Q: What does r2SCAN meta-GGA give for Sc6FeIn2 (P-62m, No. 189)?
A: The reflectivity at 450 nm is 45 %, the reflectivity at 550 nm is 41 %, the reflectivity at 633 nm is 46 % and the reflectivity at 650 nm is 46 %.

Q: What does r2SCAN meta-GGA give for RuAgAs (P4/nmm)?
A: The Im ε_inter at ħω = 0.5 eV is 15, the Im ε_inter at ħω = 0.75 eV is 12, the Im ε_inter at ħω = 1 eV is 9.5, the Im ε_inter at ħω = 1.25 eV is 9.9, the Im ε_inter at ħω = 1.5 eV is 13 and the Im ε_inter at ħω = 2 eV is 31.

Task: estimate the r2SCAN meta-GGA result for AgInF6 (R-3).
Answer: ab-plane hole mass 16 m₀

Q: What does r2SCAN+U give for WO2 (P42/mnm)?
A: The elastic constant C11 is 305 GPa, the elastic constant C12 is 233 GPa, the elastic constant C13 is 198 GPa, the elastic constant C33 is 511 GPa, the elastic constant C44 is 90.1 GPa and the elastic constant C66 is 246 GPa.

Q: What does r2SCAN meta-GGA give for IrPtB (P2_1/m, No. 11)?
A: The reflectivity at 450 nm is 53 %, the reflectivity at 550 nm is 61 %, the reflectivity at 633 nm is 67 % and the reflectivity at 650 nm is 68 %.

Task: estimate the r2SCAN+rVV10 result for MnNb3Te6 (P6_322, No. 182).
Answer: mean Mn Bader volume 12.8 Å³, mean Nb Bader volume 16.3 Å³ and mean Te Bader volume 31.9 Å³

Task: estimate the r2SCAN+rVV10 result for HgC3NH4Br2 (P-1, No. 2).
Answer: hole effective mass at 10° from the a axis 0.77 m₀, hole mass 10° off [111] 1.2 m₀ and hole mass 14° off [01−1] 8.7 m₀

Q: What does r2SCAN+rVV10 give for LiCrP2Se6 (C2, No. 5)?
A: The θ_CW is 68 K.